First-principles data

## Ti4C2SbTe in P-6m2
rVV10 results
density of electronic states g(E) within roughly 0.2 eV on either side of the Fermi level: 0.595 states/eV per atom

## La3Zn2Ga in P4/mmm, +0.75% biaxial strain in the (100) plane
HSE06 hybrid DFT results
density of electronic states g(E) within roughly 0.2 eV on either side of the Fermi level: 0.893 states/eV per atom
energy relative to the unstrained structure: 0.505 meV per atom
mean in-plane normal stress in the tension-positive convention: 0.469 GPa

## CaSc2Pt3 in P4/mmm
DFT (PBEsol) results
density of electronic states g(E) within roughly 0.2 eV on either side of the Fermi level: 0.541 states/eV per atom

## AgCuSn in Imm2
HSE06 hybrid DFT results
density of electronic states g(E) within roughly 0.2 eV on either side of the Fermi level: 0.248 states/eV per atom
⟨vF⟩: 11.47 10⁵ m/s